Computed values

compound & space group & method & remark & energy of mixing ΔE_mix (reference states: BaMgAu and BaMgCu, both in space group P-62m) [meV per atom] \\
\hline
hexagonal Ba3Mg3CuAu2 & P-62m & mBEEF & doubtful: it includes the strain energy of another functional's geometry & 6.466 \\